Simulation summary

Q: What does r2SCAN give for orthorhombic Cu1 S3 Sc1 Sr1 (space group Cmcm, orthorhombic)?
A: The formation enthalpy is -1.86 eV atom⁻¹.

Q: What does r2SCAN give for ScGa(BO3)2 (space group R-3)?
A: The total magnetic moment per atom is 0.00 μ_B/atom.

Q: What does r2SCAN give for stannite silver zinc tin sulfide?
A: The formation enthalpy is -0.48 eV atom⁻¹.

Q: What does r2SCAN+rVV10 give for ZrTe3 (space group P21/m)?
A: The total magnetic moment per atom is 0.00 μ_B/atom.

Q: What does r2SCAN give for Cu2Ga2Se3S (space group C2) (remark: no self-trapped carrier was found)?
A: The self-trapping energy of the hole polaron is 0.00 eV.

Task: estimate the r2SCAN result for tetragonal Cs4 Cu1 K2 O8 Si2 (space group P4_2/mnm, tetragonal) (remark: the magnetic order is undecided).
Answer: maximum local magnetic moment 0.61 μ_B, magnetisation μ0M 0.03 T and energy change from FM to the most stable non-FM ordering 0.0 meV per magnetic atom

Q: What does the study of adsorption in HSE06+D4 (starting from r2SCAN+rVV10's structures) give for a CuAu-ordered GaAlAs2(112) slab (space group P-4m2, tetragonal)?
A: The S adsorption energy (HSE06+D4) is -0.17 eV.

Task: estimate the r2SCAN result for HfZr2C3 (space group P-3m1).
Answer: compression modulus 235 GPa